DFT results

orthorhombic Al1 Ca1 Ge2 Sr2 in Ibam by r²SCAN => net spin moment 0.1 μB per atom
monoclinic Cu1 Fr2 I4 in P21/m by r2SCAN+rVV10 => net spin moment 0.0 μB per atom
monoclinic Pa1 Rb2 S4 Sr1 in P2/m by r2SCAN+rVV10 => net spin moment 0.1 μB per atom
monoclinic Ni2 Rh2 W1 in C2/m by r²SCAN => net spin moment 0.2 μB per atom
triclinic Cl1 Cs1 Fe3 K2 O14 P4 in P-1 by r2SCAN+U => net spin moment 0.0 μB per atom
struvite-type NH4NiPO4·6H2O by r2SCAN+U+rVV10 => net spin moment 0.1 μB per atom
rhombohedral In3 Na3 Se8 U1 in R-3m by r2SCAN+rVV10 => net spin moment 0.0 μB per atom
orthorhombic Au1 Ba2 Np1 S5 in Cmc21 by r2SCAN+rVV10 => net spin moment 0.0 μB per atom
tetragonal Cr5Si3 by r²SCAN => net spin moment 0.0 μB per atom
tetragonal Cr1 Ge1 Ir1 O6 in P42nm by r2SCAN+U => net spin moment 0.1 μB per atom
monoclinic Mn1 O16 P4 Sn3 in Pm by r2SCAN+U => net spin moment 0.0 μB per atom
orthorhombic dichromium phosphide in Pnma by r²SCAN => net spin moment 0.0 μB per atom
monoclinic F7 V2 in C2/c by r2SCAN+U => net spin moment 0.0 μB per atom
monoclinic Br4 I2 Mn1 Tl2 in C2/m by r2SCAN+U+rVV10 => net spin moment 0.3 μB per atom
tetragonal Cs2 F5 Na1 Nb1 O1 in I4mm by r²SCAN => net spin moment 0.0 μB per atom
Ca2Co3Rh2B4 in Fmmm by r²SCAN => net spin moment 0.0 μB per atom